DFT results

Crystal & Case & Theory & Remark & Result \\
\hline
3/4-ML Cl-covered GaN(0001) (ML = one Cl per top Ga) & etch step *GaCl2 + HCl(g) → *GaCl2-Cl + H (on 1 N), where Cl is shared with Ga and Ga (HCl splitting its H-Cl bond), 1.05 nm² cell & r2SCAN+rVV10 & the polar slab has an unscreened field; the saddle covers only a later part of the step & ΔE_ZPE for the barrier measured from the adsorbed state -0.05 eV; ZPE correction to E_TS (referenced to separated reactants) -0.01 eV \\
otherwise adsorbate-free InN(112̄0) surface & reaction H2O(g) + H* → OH* + H2(g) (exchange with a surface group; the molecule's H atom bonds to the surface group's H atom, and the rest of the molecule stays on the surface) at a surface In atom, 1.40 nm² cell & r2SCAN+rVV10 & the saddle covers only part of the step & ZPE(TS) − ZPE(adsorbed state) -0.11 eV; zero-point vibrational energy (ZPVE) correction to the TS energy, relative to the separated reactants -0.01 eV \\